| Crystal | Space group | Theory | Remark | Bulk modulus B0 [GPa] |
|---|---|---|---|---|
| SiGeN2O | No. 4 | r2SCAN | - | 103 |
| GeBi2Sb2Te7 | No. 156 | LDA | - | 43 |
| ordered ZnSe0.75Te0.25 | No. 156 | PET-OMat-S (machine-learned potential) | - | 51 |
| AlIn4As3Sb2 | No. 8 | PET-MAD-S 1.6 (machine-learned potential) | - | 52 |
| Lu2SO2 | Ima2 | MACE-MPA-0+D3(BJ) (machine-learned potential) | - | 131 |
| ordered MoS1.75Se0.25 | No. 156 | GFN1-xTB (tight binding) | doubtful: it relaxed to a cell whose proportions differ from the given one's by over 8% | 52 |
| TlInP2S7 | C2 | SevenNet-0 (machine-learned potential) | - | 7 |
| Hg4SeTe3 | Pmm2 | Stillinger-Weber (force field) | - | 44 |
| Y4TiNi3O12 | No. 2 | SevenNet-0 (machine-learned potential) | - | 135 |
| SnSiO4 | C2221 | SevenNet-0 (machine-learned potential) | - | 8 |
| Mg2CdZnO4 | No. 123 | MACE-MPA-0 (machine-learned potential) | - | 146 |
| Bi4Te3Se3 | R-3m | LDA | - | 48 |